Simulation summary

Y4InAlN6 in P3m1, neutral N vacancy (site 4 of 6), 36-atom cell, from the pure elements
functional: DFT (PBEsol)
ΔE_f: 3.07 eV

Cu3YTe3 in R-3, neutral missing Cu atom, 28-atom host supercell, chemical potentials taken from the elemental phases
functional: DFT (PBEsol)
ΔE_f: -0.16 eV

MoWSSe3 in P3m1, neutral missing Se atom (site 2 of 3), 24-atom host supercell, chemical potentials taken from the elemental phases
functional: DFT-LDA
remark: doubtful: it includes the strain energy of another functional's geometry
ΔE_f: 3.27 eV

In2AlP3 in P3m1, neutral Al vacancy, 24-atom cell, from the pure elements
functional: SCAN
remark: doubtful
ΔE_f: 5.14 eV